Computed values

Task: estimate the DFT-LDA result for Ge5Si(110) in C2/m (7.6 Å film, hydrogen-capped).
Answer: ionization potential (IP) 4.93 eV

Q: What does HISS give for FrYO2(11-20) in P63/mmc (3.5 Å film)?
A: The electron affinity χ is 1.08 eV.

Task: estimate the hybrid DFT (HSE06) result for a (110) film of Y8RuCu2 (about 10 Å thick (on the ordered crystal's own axes), with La for the outermost Y) (remark: doubtful).
Answer: workfunction 2.83 eV

Task: estimate the PBEsol+DMFT result for a Pt atom occupying a Pd lattice site (Pt_Pd) (site 1 of 2) in RhPd3 in I4/mmm (1 in 24).
Answer: maximum dynamically screened moment of a d shell in the paramagnetic state 0.477 μB and maximum short-time (τ = 0) d-shell moment 1.333 μB

Task: estimate the PET-OMat-S (machine-learned potential) result for Hf6CuAs2 in P-62m.
Answer: atomic volume 19.1 Å³/atom

Task: estimate the BEEF-vdW result for SrFeSn3 in Fmm2.
Answer: DOS within ~0.4 eV of E_F 0.707 states/eV per atom, spin polarization P close to the Fermi level -38.93 % and largest local spin magnetic moment μ_spin 1.796 μB

Task: estimate the hybrid DFT (HSE06) result for Mg2LaInSi(100) in I4mm (8.8 Å film).
Answer: workfunction 3.61 eV

Task: estimate the r2SCAN+SOC result for Nb4GaGe(101) in P4/mcc (10.0 Å film).
Answer: workfunction 3.92 eV

Q: What does r2SCAN+D3(BJ)-ATM give for Mg2GeSiN4(110) in Pmn21 (8.4 Å film)?
A: The surface energy γ is 1.89 J m-2.

Q: What does SCAN+rVV10 give for a Se atom occupying an Al lattice site (Se_Al) in magnesium aluminate (MgAl2O4) in Cmcm (1 in 12) (remark: doubtful: it includes the strain energy of another functional's geometry)?
A: The substitution energy is 10.14 eV.

Q: What does hybrid DFT (HSE06) give for Ga3AlSb4 in P-4m2?
A: The theoretical largest energy gap near the Fermi level is 1.021 eV and the theoretical occupied-unoccupied gap is 1.021 eV.

Q: What does r2SCAN+rVV10 give for a Sc atom occupying a Hf lattice site (Sc_Hf) (site 4 of 4) in Hf4ZrS2Se8 in P3m1 (1 in 12)?
A: The theoretical occupied-unoccupied gap is 0.000 eV.

Q: What does DFT (r2SCAN) give for WPtAu(100) in P4/nmm (4.2 Å film)?
A: The workfunction is 4.79 eV.

Q: What does mBEEF give for a (010)-oriented film of Sr2Ag2Ge (about 12 Å thick (on the ordered crystal's own axes), with Au for the outermost Ag)?
A: The DOS within ~0.2 eV of E_F is 0.407 states/eV per atom.

Q: What does DFT (r2SCAN) give for Ag2SiSe3 in Cm?
A: The atomic volume is 24.7 Å³/atom.

Q: What does MACE-MPA-0 (machine-learned potential) give for In substituting for Ga (site 5 of 7) in Ga7P3As3Sb in R3m (1 in 21)?
A: The substitution energy is 0.27 eV.